DFT results

Formula & Space group & Theory & Result & expt. \\
\hline
AuAl & Pnma & r2SCAN & computed energy gap 0.00 eV & AuAl (phase not stated): band gap 0 eV (metallic, no gap) \\
AgBeP & P4/nmm & r²SCAN+rVV10 & magnetic moment 0.00 μ_B/atom & - \\